Calculated properties

Task: estimate the DFT-HSE06 result for the Si-Si + O complex at a regular bond near the Si4O5N2/Si(001) interface (0.1 Å into the amorphous Si4O5N2 from interface 2) (remark: one site in one model; a lower state of another sort isn't counted; the defect moves or rebonds away from this site; not checked against measurements).
Answer: passivation reaction energy (negative if exothermic) exchanging atoms with O2 molecules (Fermi level at mid-gap of Si) -3.36 eV and passivation reaction energy (negative if exothermic) from H2O, releasing H2 (Fermi level at mid-gap of Si) -0.74 eV

Task: estimate the DFT-r2SCAN result for a Si dangling bond (backed by three Si) with added O near the interface of SiO2 on Si0.75Ge0.25(001) strained to Si (0.8 Å into the Si0.75Ge0.25 from interface 2) (remark: one site in one model; the site was built around H, so may be tight; a lower structure may be missing; the passivant also bonds to other atoms; not checked against measurements).
Answer: passivation reaction energy (negative if exothermic) exchanging atoms with O2 molecules (Fermi level at mid-gap of Si0.75Ge0.25) -3.29 eV and passivation reaction energy (negative if exothermic) from H2O, releasing H2 (Fermi level at mid-gap of Si0.75Ge0.25) -0.81 eV